Computed values

Calculations on a silicon-for-tin substitution (Si_Sn) in wurtzite-stannite Ag2HgSnSe4 (1-in-4 replacement) with TM (remark: doubtful: it includes the strain energy of another functional's geometry) yield a substitution energy of -0.17 eV.
Calculations on a bromine-for-selenium substitution (Br_Se) (6-fold site) in Sc2Se3 (R-3m, no. 166) (1-in-21 replacement) with rev-vdW-DF2 yield a substitution energy of 0.73 eV.
Calculations on an aluminum-for-silicon substitution (Al_Si) in Co3Si2 (P-3m1, no. 164) (1-in-12 replacement) with r²SCAN+SOC yield a substitution energy of 0.90 eV.
Calculations on a chlorine-for-tellurium substitution (Cl_Te) (next to 1 Cd, 1 Pb and 4 Sn) in Pb2CdSnTe4 (P4mm, no. 99) (1-in-16 replacement) with DFT-LDA yield a substitution energy of -0.74 eV.
Calculations on a copper-for-aluminum substitution (Cu_Al) (next to 4 Al and 8 Ni) in Ni5Al3 (Cmmm, no. 65) (1-in-12 replacement) with r2SCAN meta-GGA yield a substitution energy of 1.11 eV.
Calculations on a palladium-for-mercury substitution (Pd_Hg) in stannite-type Cu2HgGeS4 (1-in-4 replacement) with r²SCAN+rVV10 yield a substitution energy of 0.34 eV.
Calculations on Te substituting for S (next to 4 Ag and 2 Y) in CaYAgS3 (C2/m) (1 in 18) with r2SCAN meta-GGA yield a substitution energy of 1.21 eV.
Calculations on a lead-for-aluminum substitution (Pb_Al) (site 1 of 3) in Sr2MgAu3Al4 (C222, no. 21) (1-in-12 replacement) with PET-OMAD-S (machine-learned potential) yield a substitution energy of 0.95 eV.
Calculations on an antimony-for-tin substitution (Sb_Sn) in CuSnBi (F-43m, no. 216) (1-in-8 replacement) with HSE06 hybrid DFT (remark: doubtful: it includes the strain energy of another functional's geometry) yield a substitution energy of 0.17 eV.
With r²SCAN+rVV10, we obtain for an antimony-for-tin substitution (Sb_Sn) in Sc3BSn (R-3m, no. 166) (1-in-7 replacement) a substitution energy of -0.52 eV.
With PET-OMat-S (machine-learned potential), we obtain for a scandium-for-gallium substitution (Sc_Ga) in cubic GaN (1-in-16 replacement) a substitution energy of -1.80 eV.
With HSE06 hybrid DFT, we obtain for a zinc-for-indium substitution (Zn_In) in hexagonal GdInO3 (1-in-6 replacement) (remark: doubtful: it includes the strain energy of another functional's geometry) a substitution energy of 2.60 eV.